Compound; System; Functional; Remark; Result
aqueous [Al(C5H7O2)2(H2O)2]⁺; "octahedral, singlet, ligand bound by 4 carbonyl O; ligand, in any protonation state: acetylacetonate"; ωB97M-V/SMD//B3LYP-D4 with no outer waters; -; "lowest Wiberg bond order from Al to the ligand's carbonyl O 0.42; highest Wiberg bond order from Al to the ligand's carbonyl O 0.43; Al–OH₂ bond order (Wiberg) 0.33"
SiGe:Sb (F-43m, N_Sb = 3.7×10²⁰ cm⁻³, 1.56% of Si sites); ordered-alloy model without spin-orbit coupling, periodic arrangement of neutral dopant atoms, undoped bulk r2SCAN cell dimensions; DFT (r2SCAN); the same calculation in HSE06 missed its lab check; "m*_opt (undoped host, rigid bands, same electron concentration) 0.333 m₀; unscreened plasmon energy of the undoped host at matched electron density in the rigid-band approximation (RBA) 1.23 eV"
low-density amorphous structure of InGaZnO₄ at 5.53 grams per cubic centimetre; "Zn atom (bonded to 4 O; 3.78 Å from the defect) at an O vacancy holding one H (charge -1; as H on metal; the missing O was bonded to 1 In and 2 Ga; nearest metals Ga at 1.6 Å, In at 2.1 Å, Ga at 2.5 Å, Zn at 3.4 Å and In at 3.5 Å)"; LAK on r²SCAN geometries; "such values missed their lab check; a learned potential made the glass; metals trap two of the electrons, and in HSE06 such forms are almost never as stable as charge +1; includes a lasting rearrangement of the glass"; ⁶⁷Zn quadrupolar coupling constant C_Q 18.3 MHz
gas-phase dissociation Et2O⁺ → CH3CH2OCH2⁺ + CH3; parent molecule: diethyl ether; ωB97M-V//ωB97X-D3(BJ); not checked against measurements; ΔE_diss(0 K) 1.07 eV
H/Si(001)-(2×1) with ε∥ = −1.5%; "reaction Ge2H6(g) + H* → GeH3* + GeH4(g) (exchange with a surface group; the molecule's Ge atom gives one of its own H atoms to the leaving group, and takes the surface's) at a surface Si atom, 2.29 nm² surface cell"; transition-state theory on HSE06-D3(BJ)//r²SCAN+rVV10; not checked against measurements; "decadic logarithm of the rate per available site in 1/s, from the gas phase over the barrier, at 1 Torr and 400 °C -7.6; decadic logarithm of the rate per available site in 1/s, from the gas phase over the barrier, at 1 Torr and 600 °C -5.2; decadic logarithm of the rate per available site in 1/s, from the gas phase over the barrier, at 1 Torr and 800 °C -3.6; decadic logarithm of the rate per available site in 1/s, from the gas phase over the barrier, at 1 Torr and 1000 °C -2.5; log10 k (s⁻¹) for barrier crossing from the adsorbed state, 400 °C -0.1; log10 k (s⁻¹) for barrier crossing from the adsorbed state, 600 °C 3.0"
vacuum-separated HfO₂ (100) slab containing 6 cation planes and constructed from the antipolar orthorhombic structure (space group Pbca); hkl in the 10.0 × 5.2 × 5.0 Å cell setting, 4 H₂O/26 Å² adsorbed on each face; PBEsol on r²SCAN+rVV10 geometries; the same calculation in r2SCAN+rVV10 missed its lab check; "surface energy (mean of both faces, relative to the crystal and free H2O at 0 K) -1.1 J m-2; ΔE_ads per H₂O vs. the bare slab (exothermic if negative) -1.236 eV"
amorphous SiO2 with 4.1 F per nm²; "etch step (*O)SiF3 + HF(g) → *OH + SiF4(g) (HF breaking the last Si-O back bond; once the site has reacted with 1 HF), at the Si that starts bonded to F at 1.56, F at 1.57, F at 1.57 and O at 1.61 Å, whose 1.61 Å bond breaks, 1.45 nm² cell"; r²SCAN+rVV10; "one edge is a state of the slab's back; one patch of a glass that a learned potential made; one site of one small amorphous model; the surface is metastable, as it has a lower form"; slab LUMO energy vs. vacuum after reaction, with any gas-phase product removed -2.52 eV
arsenic–selenium neutral-atom pair in isolation; vs. Ecm, classical scattering on the repulsive part of V(r), lowest state found; scalar-relativistic LDA; not checked against measurements; "momentum transfer cross-section σmt at a collision energy of 100 eV 4.00 Å²; momentum transfer cross-section σmt at a collision energy of 300 eV 2.48 Å²; momentum transfer cross-section σmt at a collision energy of 1000 eV 1.38 Å²; momentum transfer cross-section σmt at a collision energy of 3000 eV 0.721 Å²"
gaseous Ti(NEt2)⁻; triplet, anion of: (diethylamido)titanium; ωB97X-D3(BJ); -; energy of zero-point vibrations 3.741 eV
β-phase Si₃N₄(0001) covered by 6.0 OH and 6.0 NH per nm²; reaction O-H* + HfCpCl3 → O-Hf(C5H5)Cl2* + HCl (HfCpCl3 = trichloro(cyclopentadienyl)hafnium), lateral cell area 1.50 nm², under 10 Pa of gas; transition-state theory on optB88-vdW//r²SCAN+rVV10; "r2SCAN+rVV10 missed its lab check on sticking probabilities; includes a surface proton's move; the slab has a lower form"; "Arrhenius parameter Ea for the rate constant from the adsorbed state at 250 °C 0.96 eV; decadic logarithm of the rate coefficient in s⁻¹ for reaction out of the adsorbed state at 250 °C 3.8"
amorphous In-Ga-Zn-O (In:Ga:Zn = 2:1:3); "O atom (neighbours Zn at 2.00 Å (which has 4 O), In at 2.07 Å (5 O), In at 2.18 Å (6 O), In at 2.20 Å (4 O); 2.6 Å from the defect) at an O vacancy (charge +1; the missing O was bonded to 2 In and 2 Zn; nearest metals Zn at 2.0 Å, In at 2.1 Å, In at 2.4 Å, Zn at 2.8 Å and In at 3.4 Å)"; DFT (r2SCAN); "a learned potential made the glass; it may ionize in a larger cell; this form is never the stable one in HSE06"; "spin-up minus spin-down s-electron count in the atomic PAW sphere 0.007 electrons; p component of the local spin magnetization in the PAW sphere 0.043 electrons"
Rh adatom on O/Rh(111) at a precoverage of 11.9 O per nm²; surface cell area 1.01 nm²; RPBE//rev-vdW-DF2; the same calculation in rev-vdW-DF2 missed its lab check on clean surfaces; "formation energy with solid elemental Rh as reference 1.08 eV; shift in adsorption energy vs. the clean surface (positive if weaker) -0.28 eV"